## Zr₂Si₃C₅ (#160)
MACE-MPA-0 (machine-learned potential) results
volume: 13.0 Å³ per atom